When Pt$_{3}$HgCd$_{2}$ intermetallic (Cmcm, #63) (nonmagnetic calculation) is calculated with r2SCAN, the crystallographic density D$_{x}$ is 15.98 g/cc, the energy of cohesion is 3.52 eV atom⁻¹ and the Fermi-level density of states is 0.343 per eV per atom. We ran r2SCAN+rVV10 on MgTe (magnesium telluride) (P4$_{2}$/mmc, #131) and found that its crystallographic density D$_{x}$ is 3.67 g/cc and its energy of cohesion is 2.79 eV atom⁻¹. Experiment gives MgTe (phase not stated) a cohesive energy of 132 kcal/mol (four-coordinate structure). Experiment gives MgTe (wurtzite, P63mc) a density of 3.86 g/cm³ (calculated density). When Al$_{2}$TiS$_{4}$ (aluminum titanium sulfide) (Fd-3m, #227) is calculated with r2SCAN+rVV10, the crystallographic density D$_{x}$ is 2.89 g/cc, the energy relative to the most stable decomposition products is 170 meV/atom, the energy of cohesion is 4.75 eV atom⁻¹ and the Fermi-level density of states is 0.11 per eV per atom. When ZnSc2GeO6 (P21/c) is calculated with r2SCAN+U, the crystallographic density D$_{x}$ is 4.90 g/cc. When VCu$_{2}$Au intermetallic (P4/mmm, #123) is calculated with r2SCAN, the crystallographic density D$_{x}$ is 11.01 g/cc, the energy relative to the most stable decomposition products is 150 meV/atom, the energy of cohesion is 3.90 eV atom⁻¹ and the Fermi-level density of states is 0.62 per eV per atom. We ran r2SCAN+U on Cd$_{3}$Ni$_{2}$Mn$_{3}$O$_{8}$ (cadmium nickel manganese oxide) (C222, #21) and found that its crystallographic density D$_{x}$ is 6.83 g/cc and its energy relative to the most stable decomposition products is 72 meV/atom. When Y$_{3}$Fe$_{4}$Si$_{6}$ (yttrium iron silicide) (Cmmm, #65) is calculated with r2SCAN, the crystallographic density D$_{x}$ is 5.15 g/cc, the energy relative to the most stable decomposition products is 17 meV/atom, the energy of cohesion is 5.13 eV atom⁻¹ and the Fermi-level density of states is 0.31 per eV per atom. When VMo2 (C2/m) is calculated with r2SCAN, the crystallographic density D$_{x}$ is 9.09 g/cc, the energy relative to the most stable decomposition products is 8 meV/atom, the energy of cohesion is 5.43 eV atom⁻¹ and the Fermi-level density of states is 0.54 per eV per atom. We ran r2SCAN on Au$_{2}$TaF$_{3}$ (gold tantalum fluoride) (R-3m, #166) and found that its crystallographic density D$_{x}$ is 8.48 g/cc, its energy relative to the most stable decomposition products is 377 meV/atom, its energy of cohesion is 4.63 eV atom⁻¹ and its Fermi-level density of states is 0.21 per eV per atom. When ZrTa$_{2}$O$_{6}$(O$_{2}$) (F222, #22) is calculated with r2SCAN, the crystallographic density D$_{x}$ is 6.84 g/cc, the energy relative to the most stable decomposition products is 167 meV/atom and the energy of cohesion is 6.85 eV atom⁻¹. When MgNb$_{2}$N$_{4}$ (magnesium niobium nitride) (P3, #143) is calculated with r2SCAN, the crystallographic density D$_{x}$ is 4.56 g/cc, the energy relative to the most stable decomposition products is 138 meV/atom, the energy of cohesion is 5.87 eV atom⁻¹ and the Fermi-level density of states is 0.16 per eV per atom. When K₂HgSnTe₄ (I-42m) is calculated with r2SCAN+rVV10, the crystallographic density D$_{x}$ is 5.58 g/cc, the energy relative to the most stable decomposition products is -24 meV/atom and the energy of cohesion is 2.70 eV atom⁻¹.